[r2SCAN on r2SCAN+rVV10 geometries] bare Ru(0001), intact adsorbed HfCp2Cl2, coverage 0.99 per nm² (remark: at best metastable, as a reacted form is lower): work function of the adsorbate-covered surface = 3.36 eV